Q: What does HSE06 give for near-interfacial V_O in an amorphous Al$_2$O$_3$/InGaZn$_4$O$_7$ bilayer, both layers amorphous (5.0 Å deep in the a-InGaZn$_4$O$_7$ layer measured from interface 2, bonded to 1 Ga, 3 In and 1 Zn) (remark: one site in one model; one charge is only metastable; the glass itself may hold the carrier; not converged with the cell's size; a lower structure may be missing; this method missed its lab check; includes rebonding)?
A: The vertical level above valence band of amorphous InGaZn4O7 (charge +1 to +2) is 1.41 eV, the relaxation energy after the vertical transition (charge +1 to +2) is 1.07 eV and the mass-weighted displacement ΔQ between the charge states (+2/+1) is 5.6 amu^½ Å.

Q: What does scalar-relativistic MP2 give for an isolated pair of neutral Mn and As atoms (lowest electronic state found, classical scattering by the repulsive part of the potential, by centre-of-mass energy) (remark: not checked against measurements; less sure, as one determinant describes the pair poorly)?
A: The momentum-transfer cross section (at 100 eV) is 3.73 Å², the momentum-transfer cross section (at 300 eV) is 2.31 Å² and the momentum-transfer cross section (at 1000 eV) is 1.19 Å².

Q: What does PBE0-D3(BJ)//ωB97X-D3(BJ) give for e + GaH(OH$_2$) → H$_2$O + GaH+ + 2e (dissociative ionization, gas phase) (remark: not checked against measurements)?
A: The thermochemical threshold energy at 0 K is 8.63 eV.

Task: estimate the ωB97M-V without VV10//ωB97X-D3(BJ) result for gaseous ZnHEt (name: ethylhydridozinc) (remark: not checked against measurements).
Answer: mean static electronic polarizability 7.90 Å³